Simulation summary

At the HSE06 hybrid DFT level, a Ti-on-Zr substitution (next to 2 Nb and 6 Rh) in monoclinic Zr6NbRh5 (C2/m) (1/12 substitution) shows a N(E) within ~0.4 eV of EF of 0.570 states/eV per atom.
At the DFT (PBEsol) level, monoclinic Cu6Zn5Ge (P2/m) shows a N(E) within ~0.4 eV of EF of 0.251 states/eV per atom.
At the BLYP level, a neutral missing Al atom in hexagonal Mn4AlSnC2 (P-6m2) (32-atom simulation cell) (remark: not the ground state) shows a N(E) within ~0.4 eV of EF of 0.671 states/eV per atom, a DOS spin polarization near EF of -37.04 % and a largest local magnetic moment (spin contribution) of 2.481 μ_B.
According to DFT (PBEsol), a Mg-on-Ag substitution (site 1 of 2) in tetragonal Ag3BiSe4 (I-42m) (1/12 substitution) has a N(E) within ~0.4 eV of EF of 0.546 states/eV per atom.
According to MVS, a neutral Y vacancy in YAgAl (P31m) (54-atom cell) has a N(E) within ~0.4 eV of EF of 0.508 states/eV per atom.
According to DFT (PBEsol), a neutral Ta-on-Al antisite defect (next to 6 Al and 6 Ta) in hexagonal TiTaAlC (P-6m2) (32-atom simulation cell) has a N(E) within ~0.4 eV of EF of 0.416 states/eV per atom.
At the DFT (PBEsol) level, a Cu-on-Ni substitution in L21 VNi2Al (1/16 substitution) shows a N(E) within ~0.4 eV of EF of 1.029 states/eV per atom.
According to r2SCAN meta-GGA, tetragonal Pt5Ni3 (P4/mmm) has a N(E) within ~0.4 eV of EF of 0.962 states/eV per atom, a DOS spin polarization near EF of -49.53 % and a largest local magnetic moment (spin contribution) of 1.006 μ_B.
According to r2SCAN meta-GGA, tetragonal ZrRuIr2 (P4/mmm) has a N(E) within ~0.4 eV of EF of 0.919 states/eV per atom.
At the DFT (PBEsol) level, W substituting for Ti (site 1 of 5) in Ti5Ta3N4 (P4mm) (1 in 20) shows a N(E) within ~0.4 eV of EF of 0.714 states/eV per atom.
At the DFT (PBEsol) level, Fe8Ni2In3Ga (Pm) shows a N(E) within ~0.4 eV of EF of 0.610 states/eV per atom, a DOS spin polarization near EF of -11.15 %, a largest local magnetic moment (spin contribution) of 2.434 μ_B and a mixing enthalpy with respect to R-3m Fe4NiGa2 and R-3m Fe4NiIn2 of 12.29 meV atom⁻¹.
At the r2SCAN+rVV10 level, orthorhombic MoAlGe (Fmm2) shows a N(E) within ~0.4 eV of EF of 0.566 states/eV per atom.
According to DFT-LDA, tetragonal Ru3CoAl4 (P4/mmm) has a N(E) within ~0.4 eV of EF of 0.708 states/eV per atom.
According to r2SCAN-L, Mg3Hf2TiPd6 (Cmmm) has a N(E) within ~0.4 eV of EF of 0.730 states/eV per atom.
According to r2SCAN+rVV10, trigonal Hf3Co2Ga4 (P3) has a N(E) within ~0.4 eV of EF of 0.468 states/eV per atom.
At the DFT (PBEsol) level, orthorhombic Ni2InTe (Pbcm) shows a N(E) within ~0.4 eV of EF of 0.587 states/eV per atom, a Hill shear modulus of 46.73 GPa, a modulus of elasticity (Hill average) of 123.7 GPa, a ν_VRH of 0.324, an aggregate compressional wave velocity VP of 4.524 km s⁻¹ and a speed of sound (shear waves, polycrystal) of 2.309 km s⁻¹.